According to DFT (PBE), RuNiAl₂ (space group P4/mmm) has a bulk modulus of 177 GPa.
At the DFT (PBEsol) level, MnFe₂Ni₉ (space group Cmmm) (biaxially strained by +3% in the (100) plane) shows a volume of 11.1 Å³ per atom.
According to rigid-ion Morse (force field), Ba₂TiSnO₆ (space group P4/mmm) (P = 6 GPa) has a volume of 13.0 Å³ per atom.
At the PBE+rVV10L level, Ge₃Si₂C (space group Cm) (remark: doubtful: the cell's symmetry or starting geometry may have kept it from a lower structure) shows a density of states within about 0.4 eV of the Fermi level of 0.110 states/eV per atom.
According to r2SCAN meta-GGA, V₄W₄SnSi₃ (space group P-43m) has a net magnetic moment of 0.37 μB per atom.
At the GW (G0W0@PBE) level, SnSi2O6 (space group C2) shows a computed band gap of 5.94 eV.
In the lab, MgO (Fm-3m) shows a band gap of 7.8 eV (direct). At the DFT (PBEsol) level, MgO shows a computed band gap of 4.65 eV.
According to DFT (PBE), Sr₁₀Ge₃Si₃ (space group F222) has a computed band gap of 0.00 eV.
According to DFT-LDA, Co₃Ni₂Si₁₀ (space group C2/m) (remark: doubtful: it includes the strain energy of another functional's geometry) has a formation energy of -0.59 eV per atom.
According to DFT (PBEsol), Ag3Sn (space group Pm-3m) has a density of states within about 0.2 eV of the Fermi level of 0.312 states/eV per atom and a mean Fermi velocity of 11.34 10⁵ m/s.
According to PET-OMat-S (machine-learned potential), TiNiSi2 (space group P4/mmm) (+2% biaxial strain in the (001) plane) has an energy relative to the unstrained cell of 6.284 meV/atom and a mean in-plane stress, positive in tension of 3.824 GPa.
According to r2SCAN meta-GGA, Pb2FeTaO6 (space group P4/mmm) (+0.8% biaxial strain in the (001) plane) (remark: not the ground state; doubtful) has a volume of 13.0 Å³ per atom.
According to PBE+U, Ba₃CoPtO₆ (space group C2/c) has a lattice constant a of 9.688 Å, a lattice constant b of 10.14 Å, a lattice constant c of 7.050 Å and a β of the conventional cell of 93.70 °.
According to DFT (PBEsol), LiZnP (space group F-43m) (-2% biaxial strain in the (001) plane) has a lowest optical phonon at the zone centre (negative if imaginary) of 239.1 cm⁻¹, a mean electronic relative permittivity of 9.889 and a long-wavelength refractive index (mean over directions) of 3.145.
At the WC level, LuLa₄Sc₃Si₄ (space group C2/m) (uniaxial [001] strain of -1%) shows a density of states within about 0.4 eV of the Fermi level of 1.091 states/eV per atom.
At the GW (G0W0@LDA) level, Mg2STe (space group P3m1) shows a computed smallest direct gap of 2.602 eV.